At the r2SCAN with a full core hole level, an O atom (of a hydroxyl; neighbours Zn at 1.99 Å (which has 4 O), In at 2.18 Å (6 O), Zn at 2.31 Å (5 O); H at 0.978 Å; 0.98 Å from the defect) at interstitial H (charge +1; as a hydroxyl; nearest metals Zn at 2.3 Å, In at 2.5 Å, Zn at 2.6 Å, Ga at 2.6 Å and Zn at 2.8 Å) in amorphous-phase InGaZnO4 (remark: such values missed their lab check; a learned potential made the glass) shows an O K-edge XANES onset shift (same atom, with defect minus without) of 1.63 eV and a defect-induced shift of the same atom's O K-edge absorption centroid of 0.69 eV.